{"formula": "P-doped silica glass (PSG, atomic P/Si = 1/8, Si32P4O74 supercell)", "case": "reaction P-O + HBr → P-Br + H-O of one molecule with one P-O bond, at one 1.6 Å bond picked for a low transition state, with the attacked P bonded to 4 O, and the leaving O to 2 P at an angle of 133° to the bond", "xc": "r2SCAN+rVV10", "remark": "the glass is a bond-switching model; other bonds change too; the highest of 2 saddles; rough, as the saddle's unstable mode wasn't resolved; a higher saddle may lie on the way", "zero-point vibrational energy (ZPVE) correction to the saddle-point energy relative to the free molecule and the gas-free glass [eV]": 0.12}
{"formula": "Ru", "sg": "P63/mmc", "case": "periodically ordered alloy containing 1 Cr_Ru per 16 Ru lattice sites, neutral Ru15Cr cell of symmetry P-6m2, in tension along [0001], other stresses relaxed", "xc": "DFT-r2SCAN", "stored elastic energy at 15% elongation [meV per atom]": 328.3}
{"formula": "S diffusion along the Σ11 (113)[1-10] symmetric tilt grain boundary in fcc Ag", "xc": "DFT-r2SCAN", "remark": "this method missed its lab check", "segregation energy referenced to the solute's lowest-energy site in bulk Ag (negative values favor segregation) [eV]": -0.09}
{"formula": "amorphous In-Ga-O with In:Ga = 1:1", "case": "Ga atom (bonded to 4 O; 3.11 Å from the defect) at an O vacancy with one H 2.5 Å away (charge -1; as H on metal; the missing O was bonded to 3 In; the metals nearest to the vacant site are In at 1.6 Å, In at 1.9 Å, In at 2.2 Å, Ga at 3.2 Å and In at 3.5 Å)", "xc": "DFT-r2SCAN", "remark": "such values missed their lab check; a learned potential made the glass; metals trap two of the electrons, and in HSE06 such forms are almost never as stable as charge +1", "⁷¹Ga NMR quadrupolar coupling parameter C_Q [MHz]": 14.8, "quadrupole asymmetry parameter η": 0.57}
{"formula": "m-ZrO2", "case": "pair made of Nb replacing Zr and H in an interstitial position, charge +1, spin 1/2, about C1 symmetry, nucleus: Zr with 7 O at 2.05 to 2.26 Å, 3.41 Å from the atom with the most spin", "xc": "PBEsol on HSE06 geometries", "remark": "hardly checked against measurements for such a metal; the isotropic part lacks core polarization", "Zr-91 spin-dipolar hyperfine constant A_dip (A∥ = A_iso + 2A_dip) [MHz]": 0.52}
{"formula": "amorphous In-Zn-O with In:Zn = 1:2", "case": "Zn atom (bonded to 4 O; 3.60 Å from the defect) at an O vacancy (charge +2; the missing O was bonded to 1 In and 3 Zn; nearest metals Zn at 1.9 Å, Zn at 2.3 Å, In at 2.3 Å, Zn at 2.6 Å and Zn at 2.9 Å)", "xc": "DFT-r2SCAN", "remark": "not checked against measurements; a learned potential made the glass; without the cell's charged background, about 0.2 eV higher per unit of positive charge; with the core hole its sign may differ", "initial-state Zn 1s core-level binding energy shift relative to the Zn average in the defect-free film [eV]": -0.19, "ΔE_B(Zn 1s, initial state) with respect to the same site in the defect-free cell [eV]": -0.02}
{"formula": "amorphous Ga-Zn oxide (Ga:Zn = 1:1)", "case": "Zn atom (bonded to 4 O; 2.28 Å from the defect) at interstitial H (charge -1; as H on metal; nearest metals Zn at 1.7 Å, Zn at 1.8 Å, Zn at 2.3 Å, Zn at 2.4 Å and Zn at 2.7 Å)", "xc": "LAK on r2SCAN geometries", "remark": "such values missed their lab check; a learned potential made the glass; usually not the lowest form at this charge; includes a lasting rearrangement of the glass", "⁶⁷Zn quadrupolar coupling constant C_Q [MHz]": 12.0}
{"formula": "wurtzite GaN", "sg": "P63mc", "case": "Fe on Ga's site next to Mg on Ga's site, charge 0, spin 2, about Cs symmetry, nucleus: Ga with 4 N at 1.94 to 1.97 Å, 3.2 Å from the atom with the most spin, mean of 2 alike", "xc": "r2SCAN on HSE06 geometries", "e²qQ/h for ⁶⁹Ga [MHz]": 7.67, "Voronoi spin population of the atom [electrons]": 0.010}
{"formula": "2H-MoS2:V (P63/mmc, [V] = 5.8×10²⁰ cm⁻³, 3.12% of Mo sites)", "case": "bulk layered crystal, periodic array of neutral dopants, at the undoped r2SCAN+rVV10 lattice, no spin-orbit coupling", "xc": "LAK on r2SCAN+rVV10 geometries", "remark": "not checked against measurements", "undoped-host energy of the K conduction-band valley measured from the conduction band minimum [eV]": 0.038, "change upon doping in the energy offset of the K conduction valley from the CBM [eV]": -0.016}
{"formula": "a 5-atom Mo cluster on α-cristobalite SiO2(101) with 2.4 OSiMe3 and 2.4 OH per nm²", "xc": "r2SCAN+rVV10", "remark": "this method missed its lab check; reactions weren't searched for, so a lower one may exist", "energy of the surface-bond-breaking configuration relative to the lowest-energy intact configuration [eV]": -1.70}
{"formula": "8-formula-unit SrTiO3 perovskite supercell with 4 Ba substituted for Sr and 4 Zr for Ti", "case": "one quasi-random cell, stress-free, space group P1, pseudocubic axes a ≤ b ≤ c", "xc": "r2SCAN+rVV10", "remark": "not checked against measurements; the cell is polar, so this may be a frozen ferroelectric's response; omits the quantum motion that keeps real SrTiO3 non-polar; includes local shifts around the defects", "ionic polarization P_ion (nominal charges) [μC cm⁻²]": 13.0}
{"formula": "4H-SiC", "sg": "P63mc", "case": "F on C's site next to Mg on Si's site, in its lowest form at each charge", "xc": "DFT-r2SCAN", "remark": "not checked against measurements", "min eig(P_ij), elastic dipole tensor, q = +1, E_F − E_VBM = 0 (positive for expansion) [eV]": 9.5, "middle eigenvalue of the elastic dipole tensor, charge state +1, E_F at the valence band maximum (positive for lattice expansion) [eV]": 12.7, "largest principal elastic dipole component, q = +1, Fermi level referenced to and set at the VBM (positive sign for lattice dilation) [eV]": 17.1}
{"formula": "amorphous In-Zn-O with In:Zn = 2:1", "case": "O atom (bonded to 3 In and 1 Zn; 2.60 Å from the defect) at an O vacancy (charge +2; the missing O was bonded to 4 In and 1 Zn; nearest metals Zn at 2.3 Å, In at 2.4 Å, In at 2.4 Å, In at 2.5 Å and In at 2.8 Å)", "xc": "HSE06 on r2SCAN geometries", "remark": "such values missed their lab check; a learned potential made the glass; includes a lasting rearrangement of the glass", "¹⁷O NMR quadrupolar coupling parameter C_Q [MHz]": -1.24}
{"formula": "HfO2 (polar orthorhombic, No. 29) doped with Y on 3.12% of cation sites and H on 1.56% of anion sites", "case": "stress-free, one quasi-random Hf31YO63H cell, uniform polarization reversal with oxygen crossing the cation planes, through Pbcm", "xc": "r2SCAN+rVV10", "mean displacement of the anion sublattice relative to the cation sublattice [angstrom]": 0.698, "effective charge per anion over the polarization reversal path [e]": -2.00}
{"formula": "amorphous In-Ga-Zn oxide (In:Ga:Zn = 2:3:1)", "case": "O atom (bonded to 3 Ga at 1.82 to 1.96 Å), defect-free, quenched sample 5", "xc": "LAK on r2SCAN geometries", "remark": "such values missed their lab check; a learned potential made the glass", "¹⁷O NMR quadrupolar coupling parameter C_Q [MHz]": 3.96}
{"formula": "Li/Nb co-doped zinc-blende GaN (4.17% Li and 4.17% Nb, as fractions of cation sites)", "case": "stress-free, one quasi-random Ga44Li2Nb2N48 cell", "xc": "DFT-r2SCAN", "remark": "not checked against measurements", "lattice constant a [angstrom]": 4.517}
{"formula": "pristine Mo(110)", "case": "band of the rock of CH3 bonded to N (mixed with the antisymmetric N-C stretch of CH3 bonded to N; the 4th highest in wavenumber of 4 such; one mode per cell) at the reacting site before the step NMe2* → MeN=CH2* + H* (earlier: NMe2 is adsorbed alone), 1.1 nm² cell", "xc": "r2SCAN+rVV10", "remark": "not checked against measurements", "integrated IR absorption intensity per cell, polarised along the surface normal [km/mol]": 0.0}
{"formula": "Si2N2O", "sg": "Cmc21", "case": "pair made of P replacing Si and P replacing Si, charge +1, spin 1/2, about C1 symmetry, nucleus: N with 1 P at 1.67 Å and 2 Si at 1.75 to 1.76 Å, 1.67 Å from the atom with the most spin", "xc": "DD-PBE0 on HSE06 geometries", "remark": "this charge is never the stable one", "isotropic hyperfine parameter A_iso of ¹⁴N [MHz]": 26.0, "¹⁴N anisotropic hyperfine constant b (A∥ = a + 2b) [MHz]": 4.49, "¹⁴N nuclear quadrupole coupling constant [MHz]": -2.89, "Voronoi spin population of the atom [electrons]": 0.082}
{"formula": "cubic Y2O3", "case": "Co replacing Y, on the Y site with 6 O neighbours at a mean 2.28 Å, net spin 3 μB at charge -1 and 2 μB at charge -2, in a metastable form at charge -1", "xc": "DFT-r2SCAN", "mass-weighted displacement ΔQ between charge states -1 and -2 [amu^½ Å]": 6.81, "max. atomic displacement, -1/-2 [angstrom]": 0.82}
{"formula": "gas-phase addition step Ta((CH3)3CN)(N(CH3)2)3 + SiH2Cl2 → Ta(SiH2ClNC(CH3)3)(N(CH3)2)3Cl", "xc": "transition-state theory with Eckart tunneling on PBE0-D3(BJ)//ωB97X-D3(BJ)", "remark": "not checked against measurements; overstated, as the saddle lies below the reactants; may be far slower at low pressure", "log10(k_∞/cm³ molecule⁻¹ s⁻¹) at 100 °C": -16.5, "log10(k_∞/cm³ molecule⁻¹ s⁻¹) at 200 °C": -16.5, "log10(k_∞/cm³ molecule⁻¹ s⁻¹) at 300 °C": -16.5, "log10(k_∞/cm³ molecule⁻¹ s⁻¹) at 400 °C": -16.4}
{"formula": "free-standing (001) slab of antipolar orthorhombic (Pbca) Hf0.5Zr0.5O2 with 6 cation layers", "case": "indexed on a 10.0 × 5.2 × 5.1 Å cell, Hf and Zr in alternate planes, bare, doped with 1 Ge for Hf per 53 Å² cell, dopants in the second cation layer", "xc": "r2SCAN+rVV10", "remark": "not checked against measurements", "average change in bond vectors upon doping, cation layer 1 counted from the surface near the dopants [angstrom]": 0.54, "average change in bond vectors upon doping, cation layer 2 counted from the surface near the dopants [angstrom]": 0.42, "average change in bond vectors upon doping, cation layer 3 counted from the surface near the dopants [angstrom]": 0.08, "average change in bond vectors upon doping, cation layer 4 counted from the surface near the dopants [angstrom]": 0.02, "average change in bond vectors upon doping, cation layer 5 counted from the surface near the dopants [angstrom]": 0.01, "average change in bond vectors upon doping, cation layer 6 counted from the surface near the dopants [angstrom]": 0.00}
{"formula": "reaction IrCl* → Ir* + Cl* on Al/Ir-terminated IrAl(110) precovered with 6.8 Al(CH3) per nm²", "case": "1.02 nm² cell", "xc": "rev-vdW-DF2", "remark": "this method puts whole depositions too far uphill; the layer rearranges into a higher form than its reference, and a lower one may exist; an adsorbed state may be short-lived", "ΔE of reaction with adsorbates at infinite separation [eV]": 1.80}
{"formula": "c-In2O3", "case": "pair made of Hf replacing In and Mg replacing In, charge 0, on the In site with 6 O at 2.13 to 2.23 Å and the In site with 6 O at 2.18 Å, atom: O with 1 Hf at 2.12 Å, 2 In at 2.13 to 2.21 Å and 1 Mg at 2.20 Å, 2.1 Å from the defect", "xc": "DFT-r2SCAN", "ground-state Bader charge of O [e]": -1.36, "O Bader charge variation ΔQ with respect to the perfect lattice [e]": -0.07}
{"formula": "WBr5···N2H4 precursor complex on the gas-phase protolysis pathway to W(NH2NH)Br4 + HBr", "case": "doublet", "xc": "ωB97X-D3(BJ)", "entropy relative to the separated reactants at 298 K and 1 bar [J/(mol K)]": -169.7, "Σq_Hirshfeld (atoms of reactant 1) [e]": -0.22, "total spin population on the atoms of the first reactant": 1.00}
{"formula": "anatase (TiO2)", "case": "pair made of N replacing O and Y replacing Ti, charge +1, spin 1/2, about Cs symmetry, nucleus: Ti with 5 O at 1.84 to 2.12 Å and 1 N at 1.98 Å, 1.98 Å from the atom with the most spin", "xc": "r2SCAN on HSE06 geometries", "e²qQ/h of ⁴⁷Ti [MHz]": 33.2, "Voronoi spin population of the atom [electrons]": -0.024}
{"formula": "first-order saddle point on the gas-phase protolysis pathway from Sn(CH3O)2Cl2 + CH3OH to Sn(CH3O)3Cl + HCl", "case": "singlet path", "xc": "ωB97X-D3(BJ)", "imaginary frequency magnitude [cm^-1]": 255, "Σq_Hirshfeld (atoms of reactant 1) [e]": -0.05}
{"formula": "alpha-Al2O3", "sg": "R-3c", "case": "Cl on O's site next to Ga on Al's site, charge -1, atom: Ga with 3 O at 2.04 to 2.16 Å and 1 Cl at 2.55 Å, part of the defect", "xc": "r2SCAN ΔSCF", "remark": "such values missed their lab check, which had only other elements", "Ga 2p BE shift referenced to the gallium-on-aluminum defect with charge 0 [eV]": -2.43, "Ga 2p initial-state CLS vs. Ga_Al (q = 0) [eV]": -2.02, "final-state relaxation contribution to the Ga 2p BE shift (reference: Ga on the Al sublattice at charge 0) [eV]": -0.41}
{"formula": "polar Pca2₁ phase of Hf0.25Zr0.75O2 with 12.5 cat.% La and compensating vacancies on 3.12% of O sites", "case": "stress-free, one quasi-random Zr21Hf7La4O62 cell, uniform polarization reversal through the tetragonal structure", "xc": "r2SCAN+rVV10", "remark": "not checked against measurements; the polar phase is strongly distorted; the tetragonal structure is distorted; the reversed state isn't stable", "energy barrier to the tetragonal phase [meV per formula unit]": 9.8}
{"formula": "Mo3Si", "sg": "Pm-3n", "case": "Sn migration by the interstitial mechanism", "xc": "DFT-r2SCAN", "remark": "not checked against measurements", "E_m (3D) [eV]": 3.32, "transition-state solution energy of Sn, highest saddle, vs. elemental bulk Sn [eV]": 10.92, "energy cost of the true interstitial over the most stable form, where it replaces a host atom on its site [eV]": 2.07, "migration barrier for purely interstitial diffusion, without occupying a host lattice site [eV]": 1.25}
{"formula": "Si", "sg": "Fd-3m", "case": "cleavage along the (310) plane, a cut that shares one atomic plane's atoms between the two sides", "xc": "HSE06 on r2SCAN geometries", "remark": "not checked against measurements", "relaxed cleavage energy (sum over both faces, 1×1 cell) [J m⁻²]": 3.30}
{"formula": "the aqueous cleavage of the Si-O bond of Si((CH2)3NH2)(OH)2-OSiH3 (a cluster model of a low-k film or a silane's monolayer) by acid hydrolysis with H3O⁺", "case": "3 further explicit waters, etchant at 1 mol/L, associative path", "xc": "ωB97M-V/SMD//B3LYP-D4", "remark": "this method missed its lab check", "Gibbs energy change ΔG for forming the prereaction complex from the separated reactants at 25 °C [kJ/mol]": -31.3, "G(first intermediate, adduct) − G(separated reactants) at 25 °C [kJ/mol]": 18.8, "relative free energy at 25 °C of the adduct formed as the second intermediate, with the sum of the isolated reactants set to zero [kJ/mol]": 57.8, "product-complex free energy at 25 °C, referenced to the free reactants [kJ/mol]": -13.9}
{"formula": "SiH3SiH2SiH2 on nickel-terminated δ-Ni2Si(100) (axes b < a < c) with a pre-existing silicon coverage of 13.4 atoms per nm²", "case": "1.05 nm² cell", "xc": "r2SCAN+rVV10//rev-vdW-DF2", "remark": "the same calculation in rev-vdW-DF2 missed its lab check on clean surfaces; the surface itself rearranges; an adsorbate has partly split", "E_ads − E_ads(clean surface), positive if weaker [eV]": 2.83}